DFT results

| crystal | system | theory | remark | result |
|---|---|---|---|---|
| c-BN | complex formed by a magnesium-for-boron substitution and a magnesium-for-boron substitution (Mg_B–Mg_B), q = -1, S = 1/2, approximately C_2v symmetry | PBEsol on HSE06 geometries | - | summed spin population Σρ(B) 0.02 electrons; summed spin population Σρ(Mg) 0.03 electrons; summed spin population Σρ(N) 0.95 electrons |
| zinc-blende SiC | complex formed by a boron-for-carbon substitution and a phosphorus-for-silicon substitution (B_C–P_Si), 3C structure, spin-1/2 center with net charge +1 and roughly Cs symmetry | PBEsol on HSE06 geometries | probably depends on the cell's size | summed spin population Σρ(B) 0.21 electrons; summed spin population Σρ(C) 0.61 electrons; summed spin population Σρ(P) 0.01 electrons; summed spin population Σρ(Si) 0.17 electrons |